Simulation summary

Mg impurity at the bcc-Mo Σ11(113)[1$\bar{1}$0] STGB, Mo-site substitution at the loosest site, GB area per solute 0.99 nm²
functional: DFT-r2SCAN
remark: this method missed its lab check
segregation energy from a substitutional site in bulk Mo (negative if bound): -1.16 eV